Calculated properties

We ran HSE06 on r2SCAN geometries on N on Si's site at the C core of the basal 90° Shockley partial in SiC [P63mc] (4H polytype, Burgers vector 1/3⟨1-100⟩, line along ⟨11-20⟩, glide plane (0001), core structure: glide set, with the single-period reconstruction, one defect per 12.3 Å of line) (remark: the same calculation in r2SCAN missed its lab check in Si) and found that its binding energy to the dislocation (positive = attractive) at a Fermi level 0.51 eV above the VBM is 1.99 eV and its binding energy to the dislocation (positive = attractive) at a Fermi level 2.61 eV above the VBM is 2.20 eV.

When interstitial Pt at the perfect 60° dislocation in Si [Fd-3m] (Burgers vector 1/2⟨110⟩, line along ⟨110⟩, glide plane (111), core structure: glide set, with a 5/7 ring and its core atoms paired along the line, one defect per 15.4 Å of line) is calculated with dielectric-dependent r2SCAN hybrid on r2SCAN geometries (remark: the same calculation in r2SCAN missed its lab check), the defect–dislocation binding energy for q = 0, positive for attraction is 1.44 eV.